First-principles data

Ca$_3$Ag$_2$Sn$_4$ [C2/m] / r²SCAN / plasma frequency 3.62 eV / rms electron group velocity at E$_F$ 6.03 ×10⁵ m/s / product of electrical resistivity ρ and carrier mean free path λ 23.7 ×10⁻¹⁶ Ω m² / minimum plasma frequency 2.19 eV / largest principal plasma frequency 4.38 eV / figure of merit ρλ along the optimal transport axis 17.6 ×10⁻¹⁶ Ω m²